First-principles data

1. BaSnZnSb2 (Cc), neutral tin antisite on the zinc site (Sn_Zn), 30-atom supercell, referenced to the pure elements: r²SCAN+SOC (remark: doubtful: it includes the strain energy of another functional's geometry) E_form 1.0 eV
2. Mg4RhAu2Ag (R-3m), neutral missing gold atom (v_Au), 32-atom supercell, referenced to the pure elements: r2SCAN E_form 1.7 eV